Calculated properties

* HfO2/SiO2 on Si(001), Si atom (bonded to 1 B at 2.05 Å and 3 Si at 2.38 to 2.39 Å; bonded to the added B; 1.7 Å into the Si from the Si/SiO2 interface at the channel's upper face) at a Si dangling bond (backed by two Si and one O) with B in place of the Si (charge 0; 1.0 Å into the Si from the Si/SiO2 interface at the channel's upper face) in a stack: PBEsol ΔSCF on HSE06 geometries (remark: atoms' shifts narrowly missed their lab check; one small model of the interface; the frozen core made Si's shifts 12% too large in test molecules) Si 2p binding energy shift with respect to the average in the interior of defect-free silicon -0.14 eV, Si 2p initial-state shift with respect to the average binding energy in the interior of the silicon without the defect -0.27 eV, contribution of final-state effects to ΔE_B(Si 2p), measured from the mean E_B inside the Si without the defect 0.13 eV
* H-terminated diamond(100)-(2×1), one H per dimer atom, after adsorption of 4.0 HCl per nm², lateral cell area of 1.01 nm²: HSE06//r²SCAN+rVV10 (remark: a rebuilt layer, which a real surface needn't reach; r2SCAN+rVV10 missed its lab check on level shifts) valence band edge of the top half of the slab, referenced to the vacuum level -5.62 eV, conduction band edge of the slab's upper half on the absolute (vacuum) scale -1.15 eV
* alpha-Al2O3 in R-3c, La on Al's site next to interstitial O, charge 0: DFT (r2SCAN) Bader partial charge q on one oxygen atom lying 3.6 Å from the defect center -1.67 e, Bader partial charge q on one oxygen atom lying 4.0 Å from the defect center -1.66 e
* otherwise H-covered Ge(001)-2×1, reaction SiH2CH3* + H* → SiH2* + CH4(g) (elimination from an adsorbed fragment; the group's CH3 leaves with the other site's H) at the two atoms of one dimer (Ge-SiH2CH3 and Ge-H), 2.56 nm² cell: HSE06-D3(BJ)//r²SCAN+rVV10 (remark: not checked against measurements) activation energy from the start of the reaction path 2.52 eV
* amorphous Ga-Zn oxide (Ga:Zn = 1:2), O atom (bonded to 1 Ga and 3 Zn; 3.39 Å from the defect) at interstitial H (charge -1; as a hydroxyl; nearest metals Zn at 2.4 Å, Zn at 2.5 Å, Zn at 2.6 Å, Zn at 2.6 Å and Ga at 3.2 Å): DFT (r2SCAN) (remark: such values missed their lab check; a learned potential made the glass; metals trap two of the electrons, and in HSE06 such forms are almost never as stable as charge +1; includes a lasting rearrangement of the glass; the sign means little, as η is near 1) oxygen-17 quadrupolar coupling C_Q -1.89 MHz, quadrupolar asymmetry parameter η_Q 0.90
* aminated monoclinic HfO2(001), with 3.8 bridging NH2 and 3.8 bridging OH per nm², recoil ejection of Hf from the surface, kick along the outward normal to the Hf atom, which has 5 Hf-O and 1 Hf-N bonds to the surface and lies 2.15 Å below the highest atom, 1.06 nm² cell at 0 K: r²SCAN+rVV10 on r²SCAN geometries (remark: not checked against measurements) neutral Hf removal energy at frozen geometry 23.82 eV
* non-crystalline MgAl2O4, reaction Mg-O + HF → Mg-F + H-O of one molecule with one Mg-O bond, one Mg–O bond (2.01 Å, chosen for a low saddle-point energy), Mg under attack 5-fold coordinated by O, leaving O shared by 2 Al and 1 Mg at 98° and 151° to the bond: rev-vdW-DF2 on r²SCAN+rVV10 geometries (remark: not checked against measurements; a learned potential made the glass; other bonds change too; the search is unsure in glasses with a metal) pre-reactive complex energy relative to the separated reactants (free molecule and empty glass) -0.48 eV
* wurtzite AlN, technetium at the aluminum position, M_tot = 2 μ_B at q = +2, M_tot = 1 μ_B at q = +1: DFT (r2SCAN) (remark: such barriers missed their lab check, and real ones can be far lower) classical activation energy for hole capture at charge +1, from the CC diagram 0.30 eV, Marcus barrier for valence-band hole capture by the +1 charge state 0.27 eV
* OH⁻ cleavage TS of the Al-N bond of the AlN cluster model Al(OH)2(H2O)-NH2 in aqueous solution, 3 further explicit waters, etchant at 1 mol/L, hydrolysis; at this point: Al-N breaks: ωB97M-V/SMD//B3LYP-D4 Wiberg index of the scissile Al–N bond to the leaving group 0.15, IAO charge on the central Al atom 1.46 e, IAO charge on the leaving N -0.83 e
* lone Pt adatom at a step of Ta(110) whose edge runs along a close-packed row: transition-state theory on RPBE with PBEsol's prefactor (remark: the same calculation in r2SCAN+rVV10 missed its lab check on barriers) hop frequency per pathway along the bottom of the step at 25 °C 510 s⁻¹, hop frequency per pathway along the bottom of the step at 100 °C 42000 s⁻¹, hop frequency per pathway along the bottom of the step at 250 °C 6.3e+06 s⁻¹, hop frequency per pathway along the bottom of the step at 400 °C 1e+08 s⁻¹
* cubic hafnium nitride (HfN) in Fm-3m, #225, interstitial vanadium diffusion: PBEsol on r²SCAN geometries (remark: not checked against measurements) migration barrier in all three dimensions 0.80 eV, formation energy of the highest transition state for V migration, referenced to bulk V 9.34 eV
* one Se atom on unsupported pristine monolayer MoS2 in the 1H phase, as landed: r²SCAN+rVV10 (remark: within the noise) frozen-sheet ν̃_harm of the 2nd highest guest mode 64 cm⁻¹, harmonic wavenumber ν̃ of the 3rd highest guest mode (rigid sheet) 61 cm⁻¹